Computed values

## CaMgFeTe$_3$ (P4mm)
r²SCAN results
volume: 28.7 Å³/atom